First-principles data

We ran MACE-MPA-0 (machine-learned potential) on Co₂CuAg₄Al (P4mm) (remark: doubtful: the cell and its end members may not have kept one structure) and found that its mixing energy relative to Co₂Cu₅Al and Co₂Ag₅Al in the Pmm2 structure is 45.99 meV per atom.